First-principles data

Nb1 Rh1 Se2 Te2 [Pm, no. 6], Sb-on-Se substitution (next to 2 Nb and 1 Rh), 1 out of 8 by rev-vdW-DF2 → substitution energy 1.16 eV
double perovskite Bi₂MnNiO₆ [P2₁/c, no. 14] by PBEsol+DMFT → largest lasting moment of a d shell in the paramagnet 2.959 μB, largest instantaneous moment of a d shell 3.143 μB
ZrMoSe3Te [P3m1], S substituting for Se (site 3 of 3), 1 in 12 by LDA (remark: doubtful: it includes the strain energy of another functional's geometry) → substitution energy -0.64 eV
Ni1 O6 Sr4 [R3̄c, no. 167], neutral Sr vacancy defect (6-fold site), 44-atom supercell, referenced to the pure elements by r2SCAN → formation energy 7.73 eV
Al1 Ga2 N2 P1 [Imm2, no. 44] by r2SCAN → volume 13.7 Å³/atom
Sb3 Y5 [P6₃/mcm, no. 193], As-on-Sb substitution, 1 out of 12 by OFR2 (remark: doubtful: it includes the strain energy of another functional's geometry) → substitution energy -0.25 eV
Al4 Ni5 Zr1 [P4/mmm, no. 123], neutral Ni vacancy defect (site 3 of 3), 40-atom supercell, referenced to the pure elements by PBEsol → formation energy 1.34 eV
Al1 Ba1 O8 P2 [P3̄m1, no. 164], Te-on-P substitution, 16.7% Te-doped by r²SCAN+D4 → density of states within about 0.4 eV of the Fermi level 0.494 states/eV per atom